DFT results

Mg2Cd2HgSSe4 (Pm) by r2SCAN (remark: doubtful: it includes the strain energy of another functional's geometry) -> Cd₄HgSSe₄–Mg₄HgSSe₄ mixing energy (R3m endmembers as reference) 0.311 meV/atom